Simulation summary

DFT-HSE06 gives KHTeOF4 (P21) a lattice constant a of 4.987 Å, a b-axis lattice constant of 7.000 Å and a cell parameter along the c axis of 7.817 Å.
DFT-r2SCAN predicts that SrPtGe₃ (I4mm, no. 107) has a lattice constant a of 4.514 Å, a cell parameter along the c axis of 10.11 Å, a density ρ of 8.070 g/cm3, an average nearest-neighbor distance ⟨dNN⟩ of 2.666 Å and a minimum interatomic distance of 2.479 Å. When SrPtGe3 (I4mm) is measured, a = 4.486, c = 10.136 Å (BaNiSn3 type, powder, X-ray Rietveld refinement).
DFT-PBEsol gives Ca₂CoO₃ (Immm, no. 71) a lattice constant a of 3.284 Å, a b-axis lattice constant of 3.597 Å, a density ρ of 4.359 g/cm3, an average nearest-neighbor distance ⟨dNN⟩ of 2.011 Å and a mean separation ⟨d⟩ between cobalt and its 4 closest neighbors of 1.861 Å.
DFT-r2SCAN gives an Al_Ge center (next to 4 Ir and 2 Pt) in Ir₃PtGe₄ (Pm, no. 6) (1/16 substitution) a lattice constant a of 5.578 Å, a b-axis lattice constant of 3.582 Å, a cell parameter along the c axis of 6.306 Å, an average distance from the dopant site to its 6 nearest neighbors of 2.553 Å and a relative change in mean atomic volume of -0.109 %.
DFT-r2SCAN gives LaTi₂AlO₆ (Pmc2₁, no. 26) a lattice constant a of 7.887 Å, a b-axis lattice constant of 5.338 Å and a cell parameter along the c axis of 5.246 Å.
DFT-r2SCAN predicts that SrAuIn (Pnma, no. 62) has a lattice constant a of 7.739 Å, a b-axis lattice constant of 4.797 Å, a cell parameter along the c axis of 8.501 Å, a density ρ of 8.406 g/cm3, an average nearest-neighbor distance ⟨dNN⟩ of 3.002 Å and a minimum interatomic distance of 2.881 Å.
DFT-r2SCAN gives As substituting for Se (site 4 of 5) in CdHg3ZnSe5 (Imm2) (1 in 15) a lattice constant a of 4.244 Å, a b-axis lattice constant of 4.251 Å, a cell parameter along the c axis of 30.84 Å, an average distance from the dopant site to its 4 nearest neighbors of 2.571 Å and a relative change in mean atomic volume of -0.350 %.
DFT-HSE06 predicts that Nb substituting for Ca in cubic antiperovskite Ca3GeO (Pm-3m) (1 in 21) has a lattice constant a of 4.695 Å, an average distance from the dopant site to its 2 nearest neighbors of 2.317 Å and a relative change in mean atomic volume of -1.399 %.
DFT-HSE06 predicts that Fr2NaInF6 (Fm-3m) has a lattice constant a of 9.093 Å, a density ρ of 6.165 g/cm3, an average nearest-neighbor distance ⟨dNN⟩ of 2.357 Å and a minimum interatomic distance of 2.098 Å.
DFT-r2SCAN predicts that CdGaSbSe (R3m) has a lattice constant a of 4.327 Å and a cell parameter along the c axis of 21.34 Å.
DFT-r2SCAN predicts that IrCo₇Si₈ (R3, no. 146) has a lattice constant a of 6.272 Å and a cell parameter along the c axis of 15.38 Å.
DFT-r2SCAN predicts that Cd substituting for Mn in BaMnNiP2 (I-4m2) (1 in 5) has a lattice constant a of 3.834 Å, a cell parameter along the c axis of 12.75 Å, an average distance from the dopant site to its 4 nearest neighbors of 2.525 Å and a relative change in mean atomic volume of 3.673 %.
DFT-r2SCAN gives Hf₂NiSi₂ (P4/mbm, no. 127) a lattice constant a of 6.178 Å and a cell parameter along the c axis of 4.066 Å.
DFT-r2SCAN predicts that PtNi₃Zn₄ (Pmmm, no. 47) has a lattice constant a of 3.358 Å, a b-axis lattice constant of 3.834 Å and a cell parameter along the c axis of 7.641 Å.
r²SCAN+D3(BJ) gives Hf₄Zr₂Ti₂AsS₁₅ (P1, no. 1) a lattice constant a of 7.182 Å, a b-axis lattice constant of 7.186 Å and a cell parameter along the c axis of 12.02 Å.
DFT-r2SCAN gives a Sn_Mg center (4-fold site) in Ba₂Mg₃In₄Al (C222, no. 21) (1/9 substitution) a lattice constant a of 6.837 Å, a b-axis lattice constant of 6.881 Å, a cell parameter along the c axis of 12.26 Å, an average distance from the dopant site to its 4 nearest neighbors of 2.935 Å and a relative change in mean atomic volume of 0.369 %.
DFT-r2SCAN predicts that Hf substituting for Zr in ZrPd2Cu (Pmmn) (1 in 8) has a lattice constant a of 4.587 Å, a b-axis lattice constant of 5.568 Å, a cell parameter along the c axis of 4.857 Å, an average distance from the dopant site to its 12 nearest neighbors of 2.798 Å and a relative change in mean atomic volume of -0.191 %.
DFT-r2SCAN predicts that Sc4RuPd3 (P4/mmm) has a lattice constant a of 3.268 Å, a cell parameter along the c axis of 13.05 Å, a density ρ of 7.150 g/cm3, an average nearest-neighbor distance ⟨dNN⟩ of 2.803 Å and a minimum interatomic distance of 2.770 Å.
DFT-r2SCAN gives AgCu₄F₈ (C2/m, no. 12) a lattice constant a of 11.13 Å, a b-axis lattice constant of 5.920 Å and a cell parameter along the c axis of 7.413 Å.
DFT-r2SCAN gives a Mg_In center (10-fold site) in RhIn₅ (I4/mcm, no. 140) (1/20 substitution) a lattice constant a of 7.045 Å, a cell parameter along the c axis of 10.79 Å, an average distance from the dopant site to its 2 nearest neighbors of 2.710 Å and a relative change in mean atomic volume of -0.943 %.
DFT-r2SCAN gives a Pd_Ga center in wurtzite GaAs (1/18 substitution) a lattice constant a of 3.991 Å, a cell parameter along the c axis of 6.598 Å, an average distance from the dopant site to its 4 nearest neighbors of 2.442 Å and a relative change in mean atomic volume of 0.032 %.
DFT-PBEsol predicts that a P_Si center in B20 FeSi (1/16 substitution) has a lattice constant a of 4.420 Å, an average distance from the dopant site to its 13 nearest neighbors of 2.537 Å and a relative change in mean atomic volume of -0.190 %.
DFT-r2SCAN gives TaNbC2 (R-3m) a lattice constant a of 3.163 Å and a cell parameter along the c axis of 31.02 Å.
DFT-r2SCAN gives Mg₃AgIn (Pm-3m, no. 221) a lattice constant a of 6.808 Å.